crystal & space group & system & theory & result \\
\hline
Ir2CoAl4 & R-3m & (0001) surface, 6.6 Å film & r2SCAN & average nearest-neighbor distance ⟨d$_{NN}$⟩ 2.469 Å; film thickness measured between the outermost atomic centers 4.866 Å; minimum nearest-neighbour distance 2.433 Å \\
MgY$_4$Rh$_5$ & P4/mmm & - & r2SCAN & unit-cell parameter a 3.380 Å; lattice parameter c 16.55 Å \\